crystal	symmetry	functional	remark	B/G	speed of longitudinal sound waves [km s⁻¹]	shear-wave speed cs [km s⁻¹]	average sound speed v_avg [km s⁻¹]	Debye temperature [K]	κ_min [W m-1 K-1]
Sr2CoGa6	C2/m	r2SCAN	metallic, and in good metals electrons carry most of the heat	1.99	3.67	2.01	2.24	241	0.56
C12H13BN8	P2_1, no. 4	r2SCAN+rVV10	-	1.93	4.06	2.25	2.51	355	1.1
La3Mg	P4/mmm, no. 123	r2SCAN	metallic, and in good metals electrons carry most of the heat	1.67	3.00	1.73	1.92	176	0.34
La8AsTe4S3	R-3m	r2SCAN+rVV10	metallic, and in good metals electrons carry most of the heat	1.86	4.37	2.44	2.72	261	0.53